First-principles data

* unsupported 8-cation-layer (101) slab cleaved from ferroelectric o-HfO2 (Pca21), polar axis c, with 3 H2O taken up on each face per 36 Å² cell: PBEsol on r²SCAN+rVV10 geometries (remark: not checked against measurements; includes the effect of the field from its faces' net charge; it may have no barrier to the lower form; only metastable) surface excess energy per unit area relative to the parent crystal and gaseous H2O at 0 K, averaged over both sides 0.076 J/m2, relative energy ΔE taking the bulk m-phase (P21/c) and isolated H2O at 0 K as zero 81.5 meV per cation
* a free-standing (011) film of 8 cation layers cut from polar orthorhombic (Pca21) ZrO2, polar axis c, with 3 NH3 taken up on each face per 38 Å² cell: r²SCAN on r²SCAN+rVV10 geometries (remark: not checked against measurements; includes the effect of the field from its faces' net charge; it may have no barrier to the lower form; only metastable) surface excess energy per unit area relative to the parent crystal and gaseous NH3 at 0 K, averaged over both sides 0.507 J/m2, relative energy ΔE taking the bulk m-phase (P21/c) and isolated NH3 at 0 K as zero 199.7 meV per cation